DFT results

| Compound | Space group | Case | Method | Remark | E_vac − E_VBM [eV] |
|---|---|---|---|---|---|
| In₂GaNSb₂ | No. 156 | (112̄0) facet, slab thickness = 4.1 Å | sX-LDA | doubtful: this k-mesh is coarse for a metal | 5.57 |
| Mo2S2SeTe | C2/m | sheet, 1 layer | optB86b-vdW | doubtful | 5.23 |
| EuFCl | No. 129 | (100) facet, slab thickness = 8.0 Å | HSEsol | - | 3.75 |
| InGa3N2As2 | P3m1 | (11-20) surface, 5.4 Å film | hybrid DFT (HSE06) | - | 5.46 |
| MgCrO3 | R-3 | (0001) surface, 9.1 Å film | HSEsol | - | 8.22 |
| Cu2HgSiS3Se | Cm | (010) surface, 11.6 Å film | hybrid DFT (HSE06) | - | 6.34 |
| HfZr3S8 | R-3m | sheet, 2 layers | TASK | - | 6.91 |
| Rb₂Cd₂SSe₂ | No. 12 | (110) facet, slab thickness = 4.1 Å | DFT-PBEsol | - | 4.37 |
| MgCN₂ | - | (11-20) film, roughly 8 Å in thickness, outermost Mg sites occupied by Cd | EV93 | - | 4.55 |
| CuCdGaS3 | Cm | (010) surface, 3.8 Å film | DFT-PBEsol | - | 5.30 |
| Ga₃Al₂P₄Sb | No. 8 | (010) facet, slab thickness = 7.9 Å | hybrid DFT (HSE06) | - | 5.74 |
| francium copper oxide FrCuO | No. 63 | (100) facet, slab thickness = 15.2 Å | DFT (LDA) | - | 2.72 |